{"formula": "fluorinated monoclinic HfO2(-111), with 18.3 F per nm²", "case": "surface Hf atom (bonded to 3 O and 4 F, and to O of the adsorbate; 2.1 Å below the adsorbate-free surface's top heavy atom) beside intact adsorbed EtOH, coverage 0.76 per nm²", "xc": "HSE06 ΔSCF on r2SCAN+rVV10 geometries", "remark": "its lab check passed, but had no case like this; the surface is metastable, as it has a lower form; a bond of the surface opens; less sure for a transition metal in a compound", "core-level Hf 4f7/2 binding-energy shift (relative to the substrate's own line) [eV]": 1.04}